First-principles data

- Ta on W's site beside O on Se's site in free-standing monolayer 2H-WSe2: r2SCAN+rVV10 (remark: not checked against measurements) formation energy when neutral (from bcc Ta, O2 gas, bcc W and solid Se) -2.78 eV
- Mn on W's site in free-standing monolayer 2H-WS2: r2SCAN+rVV10 (remark: not checked against measurements) formation energy when neutral (from α-Mn and bcc W) 1.98 eV
- I on S's site in free-standing monolayer 2H-MoS2: r2SCAN+rVV10 (remark: not checked against measurements) q = 0 formation energy w.r.t. solid I and α-S 2.35 eV
- Re_Mo with an adjacent Se vacancy in freestanding single-layer 2H-MoSe2: r2SCAN+rVV10 (remark: a lower bound, as the guest's own compounds aren't counted; not checked against measurements) E^f[D^0] at the Mo-rich limit, with hcp Re as the Re reservoir 2.98 eV, E^f[D^0] at the Se-rich limit, with hcp Re as the Re reservoir 1.95 eV
- Y_Hf defect in a free-standing 1T-HfS2 monolayer: r2SCAN+rVV10 (remark: depends on the cell's size; not checked against measurements) formation energy when neutral (from hcp Y and hcp Hf) 0.56 eV
- substitutional defect Sb_In in an unsupported InSe sheet one monolayer thick: r2SCAN+rVV10 (remark: a lower bound, as the guest's own compounds aren't counted; not checked against measurements) E^f[D^0] at the In-rich limit, with solid Sb as the Sb reservoir 2.22 eV, E^f[D^0] at the Se-rich limit, with solid Sb as the Sb reservoir 1.02 eV
- substitutional defect Ge_Sn in an unsupported SnO sheet one monolayer thick: hybrid DFT (HSE06) (remark: not checked against measurements) formation energy when neutral (from diamond-structure Ge and α-Sn) 0.35 eV
- B-site In substitutional in a freestanding hexagonal BN sheet: r2SCAN+rVV10 (remark: depends on the cell's size; a lower bound, as the guest's own compounds aren't counted; not checked against measurements) E^f[D^0] at the B-rich limit, with solid In as the In reservoir 6.74 eV, E^f[D^0] at the N-rich limit, with solid In as the In reservoir 4.05 eV
- an adatom of Ni on free-standing monolayer 2H-MoTe2: rev-vdW-DF2 (remark: the same atoms are lower as another defect; not checked against measurements) formation energy of the neutral defect relative to bulk fcc Ni 1.76 eV